First-principles data

otherwise H-passivated Si(001)-(2×1) surface, band of the bend of H bonded to two Si (the lower in wavenumber of 2 such; one mode per cell) at the reacting site after the step Cl* + H* → HCl(g) (with both atoms from the first of two neighbouring top atoms that aren't dimerised (SiH-Cl and SiH-H); each site atom also has an outer H), simulation cell of 2.4 nm² by DFT-PBEsol (remark: the product may have lower forms) => ν̃_harm 534 cm^-1
amorphous SiO2 with 4.1 OH/nm², band of the bend of CH bonded to two C and Hf (the 5th highest in wavenumber of 6 such; 2 modes per cell) at the reacting site after the step O-H* + O-Hf(C5H5)(NMe2)2* → (O)2Hf(C5H5)(NMe2)* + HNMe2 (earlier: HfCp(NMe2)3 binds at O-H and loses NMe2 as HNMe2), simulation cell of 1.5 nm² by DFT-PBEsol (remark: such values missed their lab check in r2SCAN+rVV10; one small patch, and a learned potential made the glass; the product may have lower forms) => mean harmonic wavenumber weighted by IR intensity 891 cm^-1